When Ag [P-3m1] is calculated with r²SCAN+rVV10, the bulk modulus is 91 GPa. When Ag (phase not stated) is measured, the bulk modulus is 103.6 GPa (293 K, cubic, from single-crystal elastic constants).